Calculated properties

Compound, Space group, System, Method, Remark, Result
BaAu2InSn, P4/nmm, "(110)-oriented surface, 7.3 Å thick", r²SCAN+SOC, doubtful: it includes the strain energy of another functional's geometry, surface energy 0.69 J/m²
AgBi3Te4, I4/mmm, -, hybrid DFT (HSE06), -, calculated band gap 0.00 eV